{"formula": "YSc2ZrSb2", "sg": "I4mm", "case": "(100) surface, 6.2 Å film", "xc": "SCAN+rVV10", "density of states within about 0.2 eV of the Fermi level [states/eV per atom]": 1.003}
{"formula": "Ta2Nb2Ru", "sg": "I4/mmm, tetragonal", "xc": "AM05", "computed band gap [eV]": 0.00}
{"formula": "RhCoP", "sg": "P4/nmm, tetragonal", "xc": "HSE06 hybrid DFT", "density of states within about 0.2 eV of the Fermi level [states/eV per atom]": 0.502}
{"formula": "MnGa5", "sg": "I4/mcm, tetragonal", "case": "In_Ga center (9-fold site), 1 of 20 replaced", "xc": "r2SCAN meta-GGA", "density of states within about 0.4 eV of the Fermi level [states/eV per atom]": 0.439, "spin polarisation near the Fermi level [%]": -45.71, "net spin moment of the cell [μB]": 10.79, "largest spin moment on one atom [μB]": 2.913}